DFT results

Task: estimate the HSE03 result for Co2 Nb1 Pt1 (Fm-3m, cubic).
Answer: electronic DOS in a window of about ±0.2 eV centered on the Fermi energy 0.423 states/eV per atom, DOS spin polarization near EF 20.78 % and max. atomic spin moment ms 2.046 μB

Task: estimate the r2SCAN result for Ag1 Ba1 Ge2 Zn1 (I-4m2, tetragonal).
Answer: electronic DOS in a window of about ±0.2 eV centered on the Fermi energy 0.276 states/eV per atom, direction-averaged Drude plasma frequency 4.485 eV, ħω_p,ab 4.611 eV, ωp ∥ c 4.223 eV, mean ρ0 × λ over crystal directions 19.45 10⁻¹⁶ Ω m² and ρλ figure of merit for basal-plane transport 18.78 10⁻¹⁶ Ω m²

Q: What does SCAN give for Hf2 Mo1 (P4/mmm, tetragonal) (in the Ta2Mo lattice)?
A: The electronic DOS in a window of about ±0.2 eV centered on the Fermi energy is 1.223 states/eV per atom.

Q: What does r2SCAN give for Cu2 Sn1 Y1 (I4/mmm, tetragonal) (in the YRh2Sn lattice)?
A: The electronic DOS in a window of about ±0.2 eV centered on the Fermi energy is 0.321 states/eV per atom, the average Fermi velocity is 7.581 10⁵ m/s, the direction-averaged Drude plasma frequency is 5.654 eV, the ħω_p,ab is 5.728 eV, the ωp ∥ c is 5.502 eV and the mean ρ0 × λ over crystal directions is 13.10 10⁻¹⁶ Ω m².

Task: estimate the r2SCAN result for Al1 Au4 Ca2 Ga1 Mg2 (C222, orthorhombic) (remark: doubtful).
Answer: electronic DOS in a window of about ±0.2 eV centered on the Fermi energy 0.421 states/eV per atom

Q: What does rVV10 give for ZrSe3 (P21/m) (-1.5% biaxial strain in the (001) plane)?
A: The electronic DOS in a window of about ±0.2 eV centered on the Fermi energy is 0.105 states/eV per atom, the E(ε) − E(0) is 4.289 meV/atom and the average in-plane normal stress (+ tensile, − compressive) is -1.830 GPa.

Q: What does r2SCAN give for Au3 Zn1 (Cmmm, orthorhombic)?
A: The electronic DOS in a window of about ±0.2 eV centered on the Fermi energy is 0.286 states/eV per atom, the average Fermi velocity is 9.790 10⁵ m/s, the direction-averaged Drude plasma frequency is 7.749 eV and the mean ρ0 × λ over crystal directions is 9.888 10⁻¹⁶ Ω m².

Q: What does PBEsol give for As1 Cu3 S4 (P-43m, cubic) (uniaxial strain ε = -1% along [110])?
A: The electronic DOS in a window of about ±0.2 eV centered on the Fermi energy is 0.306 states/eV per atom, the E(ε) − E(0) is 0.447 meV/atom and the uniaxial normal stress (compression negative) is -0.811 GPa.

Q: What does PBEsol give for Al1 Cu1 Rh2 (Fm-3m, cubic)?
A: The electronic DOS in a window of about ±0.2 eV centered on the Fermi energy is 0.999 states/eV per atom and the average Fermi velocity is 3.409 10⁵ m/s.

Q: What does r2SCAN give for hcp Au?
A: The electronic DOS in a window of about ±0.2 eV centered on the Fermi energy is 0.279 states/eV per atom, the average Fermi velocity is 13.97 10⁵ m/s, the polycrystalline shear modulus in the Voigt-Reuss-Hill approximation is 23.92 GPa, the isotropic Young's modulus in the Voigt–Reuss–Hill (VRH) scheme is 68.22 GPa, the ν_VRH is 0.426 and the longitudinal wave speed cL in a polycrystal is 3.156 km s⁻¹.
Experiment gives Au (Fm-3m) a Young's modulus of 77 GPa (293 K) and a Poisson's ratio of 0.422 (cast). Experiment gives Au (fcc, Fm-3m) a shear modulus of 28.5 GPa. Experiment gives Au (phase not stated) a longitudinal speed of sound of 3.24 km/s (plate (bulk) velocity).

Q: What does HISS give for Al2 Ca1 Mg1 Pd2 (P-3m1, trigonal)?
A: The electronic DOS in a window of about ±0.2 eV centered on the Fermi energy is 0.322 states/eV per atom.

Q: What does TPSS give for Ir1 Mo3 (Pm-3n, cubic) (uniaxial strain ε = -1% along [111])?
A: The electronic DOS in a window of about ±0.2 eV centered on the Fermi energy is 1.134 states/eV per atom.

Q: What does r2SCAN give for SrMg2InSn (I4mm)?
A: The electronic DOS in a window of about ±0.2 eV centered on the Fermi energy is 0.234 states/eV per atom.

Task: estimate the LDA result for Hf1 Zn2 (P6/mmm, hexagonal).
Answer: electronic DOS in a window of about ±0.2 eV centered on the Fermi energy 0.641 states/eV per atom and average Fermi velocity 4.497 10⁵ m/s

Task: estimate the LDA result for C1 Ca2 Ir1 Zn1 (P4/mmm, tetragonal).
Answer: electronic DOS in a window of about ±0.2 eV centered on the Fermi energy 0.454 states/eV per atom

Q: What does HSE06 give for Fe1 Ni4 (Immm, orthorhombic)?
A: The electronic DOS in a window of about ±0.2 eV centered on the Fermi energy is 0.366 states/eV per atom, the DOS spin polarization near EF is -38.98 % and the max. atomic spin moment ms is 3.369 μB.

Task: estimate the r2SCAN+SOC result for Sn1 V1 Zr1 (I4/mmm, tetragonal).
Answer: electronic DOS in a window of about ±0.2 eV centered on the Fermi energy 0.580 states/eV per atom

Task: estimate the TASK result for Hf4 Ti1 (R-3m, rhombohedral).
Answer: electronic DOS in a window of about ±0.2 eV centered on the Fermi energy 0.907 states/eV per atom, DOS spin polarization near EF -16.50 % and max. atomic spin moment ms 1.555 μB

Q: What does r2SCAN+rVV10 give for Ag1 N1 Ni3 (Pm-3m, cubic)?
A: The electronic DOS in a window of about ±0.2 eV centered on the Fermi energy is 0.713 states/eV per atom, the DOS spin polarization near EF is -50.86 % and the max. atomic spin moment ms is 0.365 μB.

Q: What does r2SCAN give for Hf2Nb2CN3 (Cmmm)?
A: The electronic DOS in a window of about ±0.2 eV centered on the Fermi energy is 0.303 states/eV per atom.

Task: estimate the SCAN+rVV10 result for Ba1 Mg4 Si1 Sn2 (P4/mmm, tetragonal) (in the BaMg4Ge2Si lattice).
Answer: electronic DOS in a window of about ±0.2 eV centered on the Fermi energy 0.191 states/eV per atom

Task: estimate the LDA result for Sn1 Te2 Zn1 (R-3m, rhombohedral).
Answer: electronic DOS in a window of about ±0.2 eV centered on the Fermi energy 0.217 states/eV per atom

Task: estimate the LDA result for Rh2 Ti1 (Cmmm, orthorhombic).
Answer: electronic DOS in a window of about ±0.2 eV centered on the Fermi energy 0.681 states/eV per atom

Task: estimate the SOGGA result for F5 Pd1 Rb2 (P4/mmm, tetragonal) (under 2.5 GPa).
Answer: electronic DOS in a window of about ±0.2 eV centered on the Fermi energy 0.063 states/eV per atom

Task: estimate the rMS-RPBEl result for Cu2Pt3 (P-3m1).
Answer: electronic DOS in a window of about ±0.2 eV centered on the Fermi energy 1.401 states/eV per atom

Task: estimate the PBEsol result for Al2 Fe5 (R-3m, rhombohedral).
Answer: electronic DOS in a window of about ±0.2 eV centered on the Fermi energy 0.679 states/eV per atom, DOS spin polarization near EF -22.94 %, polycrystalline shear modulus in the Voigt-Reuss-Hill approximation 82.68 GPa, isotropic Young's modulus in the Voigt–Reuss–Hill (VRH) scheme 215.1 GPa, single-crystal elastic constant C11 335.6 GPa and single-crystal elastic constant C12 120.7 GPa

Task: estimate the r2SCAN result for Al4 Hf1 Ti2 (I4/mmm, tetragonal).
Answer: electronic DOS in a window of about ±0.2 eV centered on the Fermi energy 0.667 states/eV per atom

Task: estimate the PBEsol result for Al2 As3 In2 P1 (C2/m, monoclinic).
Answer: electronic DOS in a window of about ±0.2 eV centered on the Fermi energy 0.422 states/eV per atom

Task: estimate the LDA (VWN) result for As1 Pd1 Sr1 (P63/mmc, hexagonal).
Answer: electronic DOS in a window of about ±0.2 eV centered on the Fermi energy 0.731 states/eV per atom

Q: What does PBEsol give for Ca1 Te3 Y2 (P-3m1, trigonal)?
A: The electronic DOS in a window of about ±0.2 eV centered on the Fermi energy is 0.406 states/eV per atom, the polycrystalline shear modulus in the Voigt-Reuss-Hill approximation is 24.13 GPa, the isotropic Young's modulus in the Voigt–Reuss–Hill (VRH) scheme is 63.34 GPa, the single-crystal elastic constant C11 is 86.84 GPa, the single-crystal elastic constant C12 is 35.85 GPa and the single-crystal elastic constant C13 is 45.68 GPa.

Q: What does r2SCAN give for Y3ScC2Te2 (P3m1) (on the lattice of Y3ScC2Se2)?
A: The electronic DOS in a window of about ±0.2 eV centered on the Fermi energy is 0.112 states/eV per atom.

Task: estimate the r2SCAN result for YScZr (I4mm).
Answer: electronic DOS in a window of about ±0.2 eV centered on the Fermi energy 1.583 states/eV per atom, average Fermi velocity 2.213 10⁵ m/s, direction-averaged Drude plasma frequency 3.350 eV, ħω_p,ab 3.658 eV, ωp ∥ c 2.627 eV and mean ρ0 × λ over crystal directions 11.32 10⁻¹⁶ Ω m²